Computed values

PET-MAD-S 1.6 (machine-learned potential) gives In₃AsSb₂ (space group I4̄m2, no. 119) (+2.25% biaxial strain in the (001) plane) (remark: without LO-TO splitting) a highest Γ-point phonon frequency of 190 cm^-1.
DFT-PBE predicts that NiCoB₂ (nickel cobalt boride) (space group Pmn2₁, no. 31) has an average DOS within approximately ±0.2 eV of the Fermi level of 0.458 states/eV per atom.
SevenNet-0 (machine-learned potential) gives Sn₃Si (tin silicide) (space group P3m1, no. 156) (-3% biaxial strain in the (0001) plane) an atomic volume of 31.0 Å3/atom.
rev-vdW-DF2 gives CoNiSi₄ (cobalt nickel silicide) (space group R3̄m, no. 166) an atomic volume of 12.9 Å3/atom.
PBE+D3(BJ) gives Ag₂GaAlO₄ (silver gallium aluminum oxide) (space group C2/m, no. 12) (at 10 GPa) a conduction-band effective mass of 0.27 mₑ.
DFT (r2SCAN) predicts that Na₄Rh₂HgSi (sodium rhodium mercury silicide) (space group R3m, no. 160) has an average DOS within approximately ±0.2 eV of the Fermi level of 0.391 states/eV per atom.
DFT (LDA) gives Pb₃Si₃C₄Ge₂ (space group P3m1, no. 156) an average DOS within approximately ±0.4 eV of the Fermi level of 0.184 states/eV per atom.
DFT (LDA) predicts that the Mn-Ru-Al compound MnRu₂Al (space group I4/mmm, no. 139) has an average DOS within approximately ±0.4 eV of the Fermi level of 0.477 states/eV per atom and a highest spin magnetic moment among all atomic sites of 2.309 μB.